formula & symmetry & functional & result \\
\hline
Ca3Cu2Zn2As4 & P-3m1 & r2SCAN + spin-orbit coupling & VB spin splitting 0.00 meV; k-linear spin-splitting coefficient of the valence band 0.00 eV Å; spin splitting of the conduction band 0.00 meV; conduction band spin splitting parameter α_c 0.00 eV Å \\
C34H31NO2 & P1 & r2SCAN + spin-orbit coupling & VB spin splitting 0.00 meV; spin splitting of the conduction band 0.00 meV \\
Cs4ZnO3 & P21/c & r2SCAN + spin-orbit coupling & VB spin splitting 0.00 meV; k-linear spin-splitting coefficient of the valence band 0.00 eV Å; spin splitting of the conduction band 0.00 meV; conduction band spin splitting parameter α_c 0.00 eV Å \\
LiMg2ReH6 & R-3m & r2SCAN + spin-orbit coupling & VB spin splitting 0.00 meV; k-linear spin-splitting coefficient of the valence band 0.00 eV Å; spin splitting of the conduction band 0.00 meV; conduction band spin splitting parameter α_c 0.00 eV Å \\